EAM (force field) run on Au2Mo [Immm] finished: bulk modulus B = 153 GPa
MACE-MPA-0 (machine-learned potential) run on Pd5P [C2/m] finished: bulk modulus B = 134 GPa
MACE-MPA-0 (machine-learned potential) run on AlFeSrSe4 [P4/nbm] finished: bulk modulus B = 27 GPa
DFT (PBEsol) run on CaRbCsH4 [Cmcm] finished: bulk modulus B = 18 GPa
PET-OMat-S (machine-learned potential) run on AuZrMg [P4/nmm] finished: bulk modulus B = 65 GPa
DFT (PBEsol) run on Fe2NbV3 [P4/mmm] finished: bulk modulus B = 209 GPa
DFT (PBEsol) run on KIrSe2 [P-3m1] finished: bulk modulus B = 63 GPa
DFT (PBEsol) run on La3Si2C2 [I4/mmm] finished: bulk modulus B = 79 GPa
EAM (force field) run on CuAg9 [P4/m] finished: bulk modulus B = 111 GPa
r2SCAN meta-GGA run on VAu3SSe3 [R3m] finished: bulk modulus B = 35 GPa
PET-OMAD-S (machine-learned potential) run on Al3Zn4Rh4Ir4Ge [P-42m] finished: bulk modulus B = 209 GPa
PET-OMAD-S (machine-learned potential) run on BaPt3Cu2 [P6/mmm] finished: bulk modulus B = 133 GPa
DFT (PBEsol) run on 9R-ZnS [R3m] finished: bulk modulus B = 79 GPa; vs expt.: ZnS (zincblende, F-43m): bulk modulus = 77.6 GPa
r2SCAN meta-GGA run on Al7Ni3Pt2Rh2 [P4/mmm] finished: bulk modulus B = 195 GPa
vdW-DF2 run on In [Im-3m] finished: bulk modulus B = 17 GPa; vs expt.: In (tetragonal, I4/mmm): bulk modulus = 41.1 GPa (298 K)
HSE06 hybrid DFT run on Sc2MoO6 [I-42m] finished: bulk modulus B = 158 GPa